1. monoclinic Ga$_2$O$_3$, substitutional Ag on the Ga site, charge 0, spin 1, on the Ga site with 6 O at a mean 2.00 Å, about Cs symmetry: r2SCAN on HSE06 geometries spin population summed over all Ag atoms 0.81 electrons, spin population summed over all Ga atoms 0.01 electrons, spin population summed over all O atoms 1.18 electrons
2. wurtzite ZnO, Ag–N complex ($\mathrm{Ag_{Zn}}$–$\mathrm{N_{O}}$), 0 charge state, S = 1, near-C1 symmetry: PBEsol on HSE06 geometries (remark: the ground state is unsure) spin population summed over all Ag atoms 0.43 electrons, spin population summed over all N atoms 0.77 electrons, spin population summed over all O atoms 0.59 electrons, spin population summed over all Zn atoms 0.21 electrons
3. 3C-SiC, substitutional Ag on the Si site, 3C stacking, S = 1 center with charge +1, roughly C_3v-symmetric: PBEsol on HSE06 geometries spin population summed over all Ag atoms 0.28 electrons, spin population summed over all C atoms 1.53 electrons, spin population summed over all Si atoms 0.19 electrons
4. β-Si$_3$N$_4$, Ag in an interstitial position, 0 charge state, spin 1/2, near-C3h symmetry: r2SCAN on HSE06 geometries spin population summed over all Ag atoms 0.41 electrons, spin population summed over all N atoms 0.47 electrons, spin population summed over all Si atoms 0.11 electrons